Simulation summary

When the reaction O-H* + SiH2I2 → O-SiHI2* + H2 on model SiOCH: methylated a-SiO₂, 2.8 Si-CH₃ nm⁻², 1.4 OH nm⁻² (1.45 nm² cell) is calculated with r²SCAN+rVV10 (remark: one patch of a glass that a learned potential made; the slab may have a lower form), the product-state length of the newly formed Si–O bond is 1.61 Å.